Calculated properties

crystal & symmetry & case & theory & atomic volume [Å³/atom] \\
\hline
Sb4Se3Te3 & Pm & -3% uniaxial strain along [100] & PBE+D3(BJ) & 29 \\